DFT results

Be3B2O6 (#136) (uniaxial strain ∥ [100]: -3%) was studied in DFT (PBEsol), where its energy difference ΔE with respect to the unstrained lattice equals 4.400 meV per atom and its stress along the uniaxial loading direction (positive for tension) equals -6.953 GPa.
Within DFT (PBE), ordered Ga0.5Al0.5As0.5Sb0.5 (#160) (uniaxial strain ∥ [0001]: +0.5%) is found to have an energy difference ΔE with respect to the unstrained lattice of 0.202 meV per atom and a stress along the uniaxial loading direction (positive for tension) of 0.517 GPa.
Within MEAM (force field), Fe2Mn (#12) (uniaxial strain ∥ [001]: -1.2%) is found to have an energy difference ΔE with respect to the unstrained lattice of 0.776 meV per atom and a stress along the uniaxial loading direction (positive for tension) of -1.793 GPa.
Within DFT (PBE), NbInBa4O8 (#12) ((100) plane strained biaxially by +2%) is found to have an energy difference ΔE with respect to the unstrained lattice of 6.206 meV per atom and a mean biaxial stress (tension positive) of 3.001 GPa.
Within DFT (PBEsol), Fe2CoPd5 (P4/mmm) (+1.5% biaxial strain in the (100) plane, other dimensions held) (remark: doubtful) is found to have an energy difference ΔE with respect to the unstrained lattice of 8.250 meV per atom.
Within DFT (PBEsol), ordered PbHf0.5Ti0.5O3 (#160) ((11-20) plane strained biaxially by +0.5%) is found to have an energy difference ΔE with respect to the unstrained lattice of 0.378 meV per atom and a mean biaxial stress (tension positive) of 1.177 GPa.
Within MACE-MPA-0 (machine-learned potential), BiLi (#123) (uniaxial strain ∥ [100]: +1.6%) is found to have an energy difference ΔE with respect to the unstrained lattice of 1.284 meV per atom and a stress along the uniaxial loading direction (positive for tension) of 1.048 GPa.
Within PET-OMAD-S (machine-learned potential), RuTiW2O8 (#6) (+1.5% equibiaxial strain in (001), other strain components zero) is found to have an energy difference ΔE with respect to the unstrained lattice of 7.169 meV per atom and a mean biaxial stress (tension positive) of 6.801 GPa.
PdZnO2 (#53) ((010) plane strained biaxially by -2%) was studied in MACE-MPA-0 (machine-learned potential), where its energy difference ΔE with respect to the unstrained lattice equals 4.958 meV per atom and its mean biaxial stress (tension positive) equals -3.116 GPa.
Al6CoRhRu4 (#99) (+2.25% equibiaxial strain in (001), other strain components zero) was studied in DFT (PBEsol), where its energy difference ΔE with respect to the unstrained lattice equals 18.72 meV per atom and its mean biaxial stress (tension positive) equals 9.870 GPa.
Within PBE+D3(BJ), 2H-tin disulfide (#164) (uniaxial strain ∥ [1-100]: -1%) is found to have an energy difference ΔE with respect to the unstrained lattice of 0.830 meV per atom and a stress along the uniaxial loading direction (positive for tension) of -1.154 GPa.
ordered In0.75Ga0.25N (#6) (+1.2% [010]/[100] shear strain) was studied in r2SCAN meta-GGA, where its energy difference ΔE with respect to the unstrained lattice equals 0.376 meV per atom and its σ_shear equals 0.685 GPa.
Within DFT (PBEsol), HfTiO4 (P21/c) (-1% uniaxial strain along [100]) is found to have an energy difference ΔE with respect to the unstrained lattice of 0.638 meV per atom and a stress along the uniaxial loading direction (positive for tension) of -1.752 GPa.
TiNbSn2O6 (#107) (+3% equibiaxial strain in (001), other strain components zero) was studied in PET-MAD-S 1.6 (machine-learned potential), where its energy difference ΔE with respect to the unstrained lattice equals 18.93 meV per atom and its mean biaxial stress (tension positive) equals 7.100 GPa.
Within SevenNet-0 (machine-learned potential), ordered InP0.6As0.4 (#160) (uniaxial strain ∥ [0001]: +1.5%) is found to have an energy difference ΔE with respect to the unstrained lattice of 1.294 meV per atom and a stress along the uniaxial loading direction (positive for tension) of 1.008 GPa.
Within DFT (PBE), orthorhombic tridymite (silica) (#20) (uniaxial strain ∥ [010]: +2%) is found to have an energy difference ΔE with respect to the unstrained lattice of 1.191 meV per atom and a stress along the uniaxial loading direction (positive for tension) of 1.411 GPa.